Compound; Space group; System; Theory; Remark; Result; expt.
tetragonal AuAlS₂; #84; neutral vacancy on the aluminum sublattice, simulation box of 32 atoms; r2SCAN+D3(BJ)-ATM; -; "calculated max. energy gap near EF 2.594 eV; calculated energy gap between occupied and unoccupied states 0.341 eV"; -
monoclinic TaCl₄; #12; neutral vacancy on the chlorine sublattice (site 3 of 3), simulation box of 40 atoms; HISS; doubtful; calculated max. energy gap near EF 1.206 eV; -
orthorhombic Y₂Se₂Te; #71; phosphorus replacing tellurium, 1 out of 7; vdW-DF-C09; -; "calculated max. energy gap near EF 1.017 eV; calculated energy gap between occupied and unoccupied states 0.225 eV"; -
ZrBr2I2; P-1; -; HSE06+D3(BJ); -; "calculated max. energy gap near EF 3.034 eV; calculated energy gap between occupied and unoccupied states 3.034 eV"; -
monoclinic Cu₂ZnSiS₂Te₂; #5; bromine replacing sulfur, 1 out of 8; r2SCAN+D3(BJ); doubtful; calculated max. energy gap near EF 0.486 eV; -
petedunnite (CaZnSi₂O₆); #15; iron replacing silicon, 1 out of 8; HSE06 hybrid DFT; doubtful; calculated max. energy gap near EF 2.249 eV; -
O1-NiO₂; -; antimony replacing nickel, 1 out of 9; HSE06+D3(BJ); -; "calculated max. energy gap near EF 2.363 eV; calculated energy gap between occupied and unoccupied states 0.000 eV"; -
GeS2; Fdd2; C substituting for Ge (site 2 of 2), 1 in 12; r2SCANh; -; "calculated max. energy gap near EF 3.263 eV; calculated energy gap between occupied and unoccupied states 3.263 eV"; undoped GeS2 (amorphous): optical gap = 3.2 eV (298 K, approximate)
tetragonal K₂TiWN₄; #82; -; HSE06 hybrid DFT; -; "calculated max. energy gap near EF 2.970 eV; calculated energy gap between occupied and unoccupied states 2.970 eV"; -
monoclinic Ag₂SiS₃; #9; -; r2SCAN meta-GGA; -; "calculated max. energy gap near EF 1.799 eV; calculated energy gap between occupied and unoccupied states 1.799 eV"; -
orthorhombic BaPbHf₂O₆; #38; gallium replacing lead, 1 out of 4; HSE06 hybrid DFT; -; "calculated max. energy gap near EF 1.903 eV; calculated energy gap between occupied and unoccupied states 1.903 eV; net μ_spin per cell 1 μB; largest on-site spin moment 0.224 μB"; -
In5GaAs5Sb; Cm; neutral Li interstitial, 36-atom cell; HSE06 hybrid DFT; -; "calculated max. energy gap near EF 0.347 eV; calculated energy gap between occupied and unoccupied states 0.000 eV"; -
cubic Mg₂HfO₄; #227; neutral vacancy on the hafnium sublattice, simulation box of 28 atoms; rMS-RPBEl; -; "calculated max. energy gap near EF 3.383 eV; calculated energy gap between occupied and unoccupied states 3.383 eV"; -
cubic CuBC₄N₄; #215; scandium replacing copper, 1 out of 4; optPBE-vdW; -; "calculated max. energy gap near EF 2.165 eV; calculated energy gap between occupied and unoccupied states 0.383 eV"; -
cubic AcOH; #216; arsenic replacing oxygen, 1 out of 8; HSE06 hybrid DFT; -; "calculated max. energy gap near EF 2.463 eV; calculated energy gap between occupied and unoccupied states 0.448 eV; net μ_spin per cell 1 μB; largest on-site spin moment 0.346 μB"; -
monoclinic NaMnO₄; #14; chromium replacing manganese, 1 out of 4; HSE06 hybrid DFT; -; "calculated max. energy gap near EF 2.449 eV; calculated energy gap between occupied and unoccupied states 2.449 eV; net μ_spin per cell 1 μB; largest on-site spin moment 0.680 μB"; -
monoclinic YNbO₄; -; aluminum replacing niobium, 1 out of 4; DD-r2SCANH; -; "calculated max. energy gap near EF 2.980 eV; calculated energy gap between occupied and unoccupied states 2.798 eV; net μ_spin per cell 2 μB; largest on-site spin moment 0.707 μB"; undoped YNbO4 (C2/c): optical gap = 4.4 eV (luminescence excitation spectrum)
Cs2SeF2Cl4; I4/mmm; O substituting for Cl, 1 in 16; DD-r2SCANH; doubtful; calculated max. energy gap near EF 2.788 eV; -
trigonal In₂GaN₃; #157; -; HSE06 hybrid DFT; -; "calculated max. energy gap near EF 1.258 eV; calculated energy gap between occupied and unoccupied states 1.258 eV"; -
monoclinic Ga₂B₃N₅; #8; neutral vacancy on the nitrogen sublattice (site 2 of 5), simulation box of 30 atoms; GW (G₀W₀@r2SCAN); -; "calculated max. energy gap near EF 1.405 eV; calculated energy gap between occupied and unoccupied states 1.178 eV"; -
tetragonal MgCd₂HgTe₄; #121; neutral mercury-on-magnesium antisite defect, simulation box of 40 atoms; HSE06 hybrid DFT; -; "calculated max. energy gap near EF 1.332 eV; calculated energy gap between occupied and unoccupied states 1.332 eV"; -
monoclinic HgZn₅Se₃Te₃; #8; chlorine replacing tellurium (site 2 of 3), 1 out of 9; DFT-LDA; -; "calculated max. energy gap near EF 0.360 eV; calculated energy gap between occupied and unoccupied states 0.000 eV"; -
tetragonal ordered Mg₀.₂₅Cd₀.₇₅S; #115; beryllium replacing magnesium, 1 out of 4; CAM-B3LYP; -; "calculated max. energy gap near EF 5.268 eV; calculated energy gap between occupied and unoccupied states 5.268 eV"; -
TiGeO4; Cmmm; Al substituting for Ge, 1 in 4; r2SCAN+SOC; -; "calculated max. energy gap near EF 1.888 eV; calculated energy gap between occupied and unoccupied states 0.000 eV"; -